With HSE, we obtain for defect complex of an oxygen vacancy and an added nitrogen atom near the a-SiO₂/a-InGaZnO₄ heterointerface (2.2 Å deep in a-InGaZnO₄, measured from interface 2) (remark: one site in one model; a metastable level; the glass itself may hold the carrier; the passivant doesn't stay bonded at the defect; the defect moves or rebonds away from this site; includes a wider rearrangement of the stack; an unsure charge correction; this method missed its lab check) an ε(+4/+3) − E_VBM, a-InGaZnO₄ of 1.92 eV.